ordered Mg₁.₅Zn₁.₅Ga(110) surface (Cmcm, #63), 7.7 Å slab; WC; density of states within about 0.2 eV of the Fermi level: 0.367 states/eV per atom
TiTaMo2 (Cmcm), (010) surface, 8.9 Å film; HSE03; density of states within about 0.2 eV of the Fermi level: 0.900 states/eV per atom
Ti₄AuAsN₂(11-20) surface (P-6m2, #187), 4.6 Å slab; rev-vdW-DF2; density of states within about 0.2 eV of the Fermi level: 0.632 states/eV per atom
Zr₂MoGe₂(100) surface (P4/mbm, #127), 10.2 Å slab; hybrid DFT (HSE06); density of states within about 0.2 eV of the Fermi level: 0.652 states/eV per atom
LaNi₂Ga(10-10) surface (P6₃/mmc, #194), 7.2 Å slab; HSEsol (remark: doubtful); density of states within about 0.2 eV of the Fermi level: 0.442 states/eV per atom
ordered Ba₀.₅Sr₀.₅Al(100) surface (Cmcm, #63), 9.0 Å slab; mBEEF; density of states within about 0.2 eV of the Fermi level: 1.074 states/eV per atom
TaWS₂Se₂ (Cm, #8), 2D sheet, 2 monolayers; DFT (LDA); density of states within about 0.2 eV of the Fermi level: 0.506 states/eV per atom
Zr₂MoGe₆(001) surface (C222, #21), 6.9 Å slab; DFT (r2SCAN) (remark: doubtful); density of states within about 0.2 eV of the Fermi level: 0.592 states/eV per atom